Computed values

* Zn5S3SeTe (space group Imm2), (010) surface, t_film = 5.9 Å: HSEsol EA 3.43 eV
* Bi4SeTe5 (space group P2/m): LDA (remark: doubtful: the gap is so narrow that the bands may be crossed or inverted) computed minimum vertical band gap 0.073 eV
* W5S4Se2Te4 (space group Cm), Sb substituting for W (next to 3 S, 2 Se and 1 Te), 10% Sb: rev-vdW-DF2 (remark: doubtful: the moment doesn't fit the electron count, so bands are partly filled on this k-mesh) total spin moment per cell 0.831 Bohr magnetons, maximum local spin moment 0.254 Bohr magnetons
* rock-salt lead telluride, Sb_Te defect, on 1 of 16 sublattice sites: PBEsol (remark: doubtful) ΔE_sub 1.17 eV
* NaCuAs (space group P63/mmc), (11-20) surface, t_film = 6.1 Å: PBE average nearest-neighbor distance 2.538 angstrom, height difference between the highest and lowest nuclei in the film 4.189 angstrom, minimum interatomic distance 2.261 angstrom
* HfTa2Ge6 (space group C222): SevenNet-l3i5 (machine-learned potential) Hill-averaged shear modulus G_H 72.24 GPa, aggregate Young's modulus Y (VRH) 183.0 GPa, isotropic Poisson ratio (VRH) 0.267, polycrystalline longitudinal sound velocity 4.615 km s⁻¹, transverse elastic wave velocity in the polycrystal 2.603 km s⁻¹, Debye temperature Θ_D from the average sound velocity 336.0 K
* IrCu (space group P-6m2), (11-20) surface, t_film = 5.3 Å: LDA work function φ 5.36 eV
* MgZn3O4 (space group Pm-3m), neutral V_Zn defect, 32-atom simulation cell: PBEsol average outward displacement of the defect's nearest neighbors 0.143 angstrom, max. displacement of host atoms 0.146 angstrom